DFT (PBEsol) gives the (100) face of MnNbLaGe2 [I-4m2] (slab thickness = 4.0 Å) a work function Φ of 3.69 eV.

mTASK gives MnNa2H6 [Fm-3m] a total magnetic moment per atom of 0.33 μB/atom.

WC predicts that a neutral Si vacancy (site 6 of 6) in ordered Sn0.1Ge0.3Si0.6 [Cm] (30-atom cell, μi = μi(pure element)) (remark: doubtful: it includes the strain energy of another functional's geometry) has a ΔEf of 2.48 eV.

r2SCAN+rVV10 gives a Rh substitutional on Sn in Cu2ZnSnS4 (CZTS) [I-4] (1/4 substitution) an energy of substitution of 1.26 eV.

r2SCAN meta-GGA gives the (100) face of PtIr2 [I4/mmm] (slab thickness = 5.5 Å) an average nearest-neighbor distance ⟨dNN⟩ of 2.588 Å, a film thickness measured between the outermost atomic centers of 3.906 Å and a shortest nearest-neighbor distance of 2.580 Å.

HSE06 hybrid DFT predicts that a slab model of the (0001) surface of Ru2Mo (thickness ≈ 13 Å) has a theoretical electronic band gap of 0.00 eV.

r2SCAN meta-GGA gives a neutral vanadium self-interstitial in CoRuVSi3 [R3m] (24-atom cell, μi = μi(pure element)) (remark: doubtful: a reported test of magnetic order or of stability may not show what is said of it) a ΔEf of -1.69 eV.

r2SCAN meta-GGA predicts that N substituting for S in a sheet of TaS2 (4.17% N) has a thickness t measured between outermost atomic centres of 3.209 Å, a ⟨dNN⟩ (dopant site, 3-fold coordination) of 2.000 Å and an areal strain based on area per atom of 0.085 %.

r2SCAN meta-GGA gives a neutral Al vacancy in Al2CuNi3 [Cmmm] (supercell of 36 atoms) a density of electronic states g(E) within roughly 0.4 eV on either side of the Fermi level of 0.511 states/eV per atom.

DFT (PBEsol) gives a slab model of the (110) surface of Ag5La4Sr (t ≈ 8 Å, outermost Ag atoms replaced with Cd) a density of electronic states g(E) within roughly 0.2 eV on either side of the Fermi level of 1.279 states/eV per atom.

DFT (PBEsol) gives In substituting for Sn (next to 6 S) in Sn3PtS7Se [Cm] (1 in 6) (remark: doubtful) an energy of substitution of 0.78 eV.

r2SCAN+D3(BJ) gives As9Se4S2 [P-1] a formation enthalpy of -0.03 eV per atom.

r2SCAN meta-GGA predicts that O substituting for N (next to 2 Ru) in La2RuN3 [Immm] (1 in 15) has an a of 3.677 Å, a lattice constant b of 3.836 Å, a unit-cell edge length c of 13.13 Å, a ⟨dNN⟩ (dopant site, 2-fold coordination) of 2.077 Å and a change in average atomic volume of 0.132 %.

r2SCAN-L predicts that a neutral N interstitial in VB [Pnma] (32-atom cell, V-rich) (remark: doubtful: it includes the strain energy of another functional's geometry) has a ΔEf of 2.16 eV.

DFT-LDA predicts that Pt3Mg2Si [R-3m] has a density of electronic states g(E) within roughly 0.4 eV on either side of the Fermi level of 0.261 states/eV per atom.

r2SCAN meta-GGA predicts that the (11-20) surface of hexagonal La2O2S [P-3m1] (6.0 Å film) has a specific surface energy of 1.03 J/m^2.

r2SCAN meta-GGA predicts that a C substitutional on B in α-molybdenum diboride [P6/mmm] (1/16 substitution) has an a of 3.014 Å, a unit-cell edge length c of 3.353 Å, a ⟨dNN⟩ (dopant site, 3-fold coordination) of 1.634 Å and a change in average atomic volume of 0.403 %.

DFT (PBEsol) predicts that the (110) face of Ba2CaWO6 (barium calcium tungstate) [Fm-3m] (slab thickness = 11.8 Å) has an IP of 5.16 eV.

SevenNet-0 (machine-learned potential) predicts that Mn4FeNi3Ge4 [Imm2] has a highest Γ-point phonon frequency of the simulation cell of 265.3 cm⁻¹ and an excess enthalpy over a mechanical mixture of P63/mmc MnFeGe and P63/mmc MnNiGe of -11.16 meV/atom.

rVV10 predicts that a neutral Ga vacancy (site 6 of 6) in Ga6Se5S [P3m1] (supercell of 36 atoms) has a theoretical E_gap (HOMO-LUMO) of 0.000 eV.

DFT (PBEsol) predicts that the (10-10) face of ZnCd2S3 [P63mc] (slab thickness = 6.9 Å) has an electron affinity of 4.20 eV.

PBEsol+DMFT gives the (100) face of BiMnS2Br [C2/m] (slab thickness = 18.7 Å) (remark: not the ground state) a theoretical electronic band gap of 1.19 eV.

DFT (PBEsol) gives a neutral Se vacancy (site 3 of 6) in Zn3Hg2CdSe6 [Pmm2] (24-atom cell, μi = μi(pure element)) a ΔEf of 1.63 eV.

MN12-SX gives CsMgTlF4 [I4mm] a theoretical electronic band gap of 5.29 eV.

DFT (PBEsol) gives a slab model of the (001) surface of NbTi2 (t ≈ 13 Å, outermost Ti atoms replaced with Ta) a density of electronic states g(E) within roughly 0.2 eV on either side of the Fermi level of 1.335 states/eV per atom.

PET-MAD-S 1.6 (machine-learned potential) predicts that SrCa2Au [Pnma] has a formation enthalpy of -0.48 eV per atom.

DSH predicts that a neutral Mg self-interstitial in Cd5MgTe6 [P2] (supercell of 24 atoms) (remark: doubtful) has a total magnetization of the cell of 0.000 μB.

r2SCAN meta-GGA gives a Cr substitutional on vanadium in a sheet of VHfS2Se2 (1/6 substitution) an energy of substitution of 0.53 eV.

DFT (PBEsol) predicts that a neutral O vacancy (site 1 of 2) in monoclinic barium carbonate (40-atom cell, μi = μi(pure element)) has a ΔEf of 4.86 eV.

HSE06 hybrid DFT predicts that a neutral K self-interstitial in Au2TlKTe2 [P-3m1] (supercell of 24 atoms) has a density of electronic states g(E) within roughly 0.4 eV on either side of the Fermi level of 0.134 states/eV per atom.

DFT (PBEsol) predicts that ordered W1.5Mo1.5Al [Pmm2] has a density of electronic states g(E) within roughly 0.4 eV on either side of the Fermi level of 0.413 states/eV per atom, a G_VRH of 140.5 GPa, an E_Hill of 355.9 GPa, a νH of 0.267, a polycrystalline P-wave velocity of 5.984 km/s and a polycrystalline transverse sound velocity of 3.375 km/s.

HSE06+D3 gives a two-dimensional (2D) nanosheet of Mo2Nb2O11 [R-3m] (2L) an effective mass of electrons of 0.55 m_e.